monoclinic hafnium oxide, tungsten-oxygen pair (W_{Hf}–O_{i}), charge +1, spin 1/2, about C1 symmetry, nucleus: W with 7 O at 1.87 to 2.29 Å, part of the defect, 3.72 Å from the atom with the most spin | DD-PBE0 on HSE06 geometries (remark: this charge is never the stable one) | net spin within the atom's Voronoi cell 0.000 electrons
diamond cubic silicon (space group #227), bismuth-silicon pair (Bi_{Si}–Si_{i}), charge 0, spin 1/2, about Cs symmetry, nucleus: Si with 3 Si at 2.29 to 2.34 Å and 1 Bi at 2.53 Å, part of the defect, 2.53 Å from the atom with the most spin | r2SCAN on HSE06 geometries | net spin within the atom's Voronoi cell 0.004 electrons
alpha-quartz silica (space group #154), gallium-tin pair (Ga_{Si}–Sn_{Si}), charge 0, spin 1/2, about C1 symmetry, nucleus: Si with 4 O at 1.59 to 1.62 Å, 3.34 Å from the atom with the most spin | DD-PBE0 on HSE06 geometries | net spin within the atom's Voronoi cell -0.001 electrons
4H-SiC (space group P63mc), Mo on Si's site, 4H polytype, charge 0, spin 1, on the quasi-cubic site of Si, about C3v symmetry, nucleus: Si with 4 C at 1.87 to 1.90 Å, 3.04 Å from the atom with the most spin, mean of 3 alike | HSE06 | net spin within the atom's Voronoi cell 0.017 electrons | integrated s spin density inside the atomic PAW sphere 0.006 electrons | integrated p spin density inside the atomic PAW sphere 0.007 electrons | atomic d spin population ρd (PAW sphere) 0.001 electrons
hexagonal La2O3 (space group P-3m1), Hf on La's site next to a vacancy of O, charge 0, spin 1/2, on the O site with 4 La at a mean 2.39 Å, about Cs symmetry, nucleus: Hf with 4 O at 2.04 to 2.19 Å, part of the defect, 3.49 Å from the atom with the most spin | DD-PBE0 on HSE06 geometries (remark: this charge is never the stable one) | net spin within the atom's Voronoi cell 0.076 electrons
HfZrO4 (space group Pc), Ta on Hf's site next to a vacancy of O, polar orthorhombic phase, Hf and Zr in alternate (001) planes, charge 0, spin 1/2, on the O site with 2 Hf and 2 Zr at a mean 2.19 Å, about C1 symmetry, nucleus: Zr with 6 O at 2.07 to 2.36 Å, 3.27 Å from the atom with the most spin | r2SCAN on HSE06 geometries | net spin within the atom's Voronoi cell 0.072 electrons
cubic Y2O3 (space group Ia-3), Cu on Y's site, charge -1, spin 1/2, on the Y site with 6 O at a mean 2.28 Å, about C1 symmetry, nucleus: Cu with 4 O at 1.96 to 2.13 Å, part of the defect and with the most spin | DD-PBE0 on HSE06 geometries | net spin within the atom's Voronoi cell 0.751 electrons
HfSiO4 (hafnium silicate) (space group #141), germanium replacing hafnium, charge +1, spin 1/2, about C1 symmetry, nucleus: Ge with 6 O at 1.89 to 2.01 Å, part of the defect, 2.91 Å from the atom with the most spin | DD-PBE0 on HSE06 geometries | net spin within the atom's Voronoi cell -0.002 electrons
zinc-blende gallium phosphide, silicon-vacancy pair (Si_{Ga}–Va_{Ga}), charge -1, spin 1/2, about C1 symmetry, nucleus: P with 4 Ga at 2.36 to 2.38 Å, 3.84 Å from the atom with the most spin, the lower in isotropic coupling's size of 2 such | HSE06 | net spin within the atom's Voronoi cell 0.041 electrons | integrated s spin density inside the atomic PAW sphere 0.002 electrons | integrated p spin density inside the atomic PAW sphere 0.025 electrons
monoclinic ZrO2 (space group P21/c), Nb on Zr's site next to interstitial F, charge +1, spin 1/2, about C1 symmetry, nucleus: Nb with 7 O at 1.91 to 2.33 Å, part of the defect, 3.91 Å from the atom with the most spin | r2SCAN on HSE06 geometries (remark: a lower, rearranged state exists) | net spin within the atom's Voronoi cell 0.000 electrons
zinc-blende gallium arsenide, osmium replacing gallium, charge 0, spin 1/2, about C3v symmetry, nucleus: Ga with 4 As at 2.45 Å, 8.09 Å from the atom with the most spin, mean of 3 alike | PBEsol on HSE06 geometries (remark: sensitive to the k-mesh) | net spin within the atom's Voronoi cell 0.007 electrons
wurtzite aluminum nitride (space group #186), molybdenum replacing aluminum, charge -1, spin 2, about C1 symmetry, nucleus: Al with 4 N at 1.86 to 1.91 Å, 3.13 Å from the atom with the most spin | HSE06 | net spin within the atom's Voronoi cell 0.021 electrons | integrated s spin density inside the atomic PAW sphere 0.002 electrons | integrated p spin density inside the atomic PAW sphere 0.004 electrons | atomic d spin population ρd (PAW sphere) 0.003 electrons
tetragonal rutile tin dioxide, indium-antimony pair (In_{Sn}–Sb_{Sn}), charge +1, spin 1/2, about Cs symmetry, nucleus: Sn with 6 O at 2.01 to 2.17 Å, 2.17 Å from the atom with the most spin | DD-PBE0 on HSE06 geometries | net spin within the atom's Voronoi cell -0.006 electrons
β-silicon nitride, palladium replacing silicon, charge -2, spin 1, about Cs symmetry, nucleus: Si with 4 N at 1.66 to 1.75 Å, 3.19 Å from the atom with the most spin, mean of 2 alike | HSE06 | net spin within the atom's Voronoi cell 0.012 electrons | integrated s spin density inside the atomic PAW sphere -0.001 electrons | integrated p spin density inside the atomic PAW sphere 0.002 electrons | atomic d spin population ρd (PAW sphere) 0.006 electrons